First-principles data

| crystal | case | method | remark | result |
|---|---|---|---|---|
| c-BN | B monovacancy, charge -2, spin 1/2, about C3v symmetry, nucleus: N with 4 B at 1.56 to 1.59 Å, 2.44 Å from the atom with the most spin, mean of 3 alike | HSE06 | - | ¹⁴N Fermi contact hyperfine constant 8.39 MHz; ¹⁴N dipolar HFCC A_dip (A∥ = A_iso + 2A_dip) 2.55 MHz; quadrupolar coupling constant C_Q for nitrogen-14 0.09 MHz; atomic spin population (Voronoi partitioning) 0.040 electrons; s contribution to the site's PAW-sphere spin magnetisation 0.003 electrons; p-projected spin magnetization within the atom's PAW sphere 0.030 electrons |
| layered hexagonal (held flat) Al0.83Sc0.17N with La on 4.17% of the cation sites | stress-free, one quasi-random Al38Sc8La2N48 cell | LDA | not checked against measurements | energy referenced to the wurtzite polymorph 156.8 meV per formula unit |
| 6-cation-layer brookite TiO2(001) slab in vacuum | hkl in the 9.2 × 5.4 × 5.1 Å cell setting, 1 NH3/50 Å² adsorbed on each face | r²SCAN+rVV10 | not checked against measurements | ECoN in cation layer 1 from the surface (mean of both sides) 4.4; ECoN in cation layer 2 from the surface (mean of both sides) 5.7; ECoN in cation layer 3 from the surface (mean of both sides) 5.7 |
| gaseous PtCl3 | - | ωB97M-V//PBE0-D3(BJ) | - | electronic ground-state spin multiplicity 2 |